Computed values

At the hybrid DFT (HSE06) level, MoNb₂W₃ in P4/mmm, No. 123 shows an average volume per atom of 16.3 Å^3/atom.